With GGA-PBEsol, we obtain for orthorhombic GaInNAs [Pmc2$_{1}$, no. 26] a modulus of rigidity (Hill average) of 41.48 GPa, an E$_{Hill}$ of 108.7 GPa, a Poisson's ratio from the Hill-averaged bulk and shear moduli of 0.311, an empirically estimated Vickers hardness of 6.263 GPa, a polycrystalline longitudinal sound velocity of 4.966 km s⁻¹ and a transverse elastic wave velocity in the polycrystal of 2.603 km s⁻¹.

With HSE06 hybrid DFT, we obtain for monoclinic rubidium calcium tin selenide Rb$_{2}$CaSn$_{2}$Se$_{4}$ [C2/m, no. 12] a formation energy per atom of -1.14 eV atom⁻¹.